DFT results

According to rev-vdW-DF2, In replacing Nb (InNb) (5-fold site) in tetragonal Ba2Nb5O9 (P4/mmm) (substitution level 1/10) (remark: doubtful: it includes the strain energy of another functional's geometry) has a substitution energy of 3.00 eV.
According to vdW-DF3-opt1, Mo substituting for Nb in HfNb2C3 (P-3m1) (1 in 8) (remark: doubtful: it includes the strain energy of another functional's geometry) has a substitution energy of 1.39 eV.
According to DFT-r2SCAN, Ag replacing Pd (AgPd) (next to 2 Pd, 6 Ru and 4 Ta) in orthorhombic Pd3Ru3Ta2 (Pmmm) (substitution level 1/12) has a substitution energy of 1.32 eV.
According to DFT-PBEsol, As replacing S (AsS) (site 2 of 2) in triclinic In2S2Se2Zn (P1) (substitution level 1/10) has a substitution energy of 1.94 eV.
According to PET-MAD-S 1.6 (machine-learned potential), Ga replacing Al (GaAl) (site 5 of 5) in tetragonal Al5CoNi3Pt (P4mm) (substitution level 1/20) has a substitution energy of 0.60 eV.
According to DFT-PBEsol, P substituting for Se (site 3 of 3) in Mg3Zn5S5Se3 (Pm) (1 in 6) has a substitution energy of 2.12 eV.
At the TM level, Sn substituting for Ge in BaMg2AgGe (I4mm) (1 in 5) (remark: doubtful: it includes the strain energy of another functional's geometry) shows a substitution energy of 0.02 eV.
At the DFT-r2SCAN level, W replacing Nb (WNb) in rhombohedral CNNbTa (R-3m) (substitution level 1/8) shows a substitution energy of 2.10 eV.
According to r²SCAN+SOC, K replacing Hf (KHf) in tetragonal GeHf2 (I4/mcm) (substitution level 1/16) (remark: doubtful: it includes the strain energy of another functional's geometry) has a substitution energy of 5.34 eV.
According to DFT (LDA), I replacing Se (ISe) (site 2 of 2) in rhombohedral GaS3Se4Y8 (R-3m) (substitution level 1/8) (remark: doubtful: it includes the strain energy of another functional's geometry) has a substitution energy of 1.76 eV.
At the r²SCAN+D3(BJ) level, As replacing S (AsS) (site 1 of 2) in monoclinic AgAuS4 (P2/c) (substitution level 1/16) (remark: doubtful: it includes the strain energy of another functional's geometry) shows a substitution energy of 0.68 eV.
At the PET-OMAD-S (machine-learned potential) level, Cd substituting for Au in La3AuGa3Ge2 (P31m) (1 in 6) shows a substitution energy of 1.09 eV.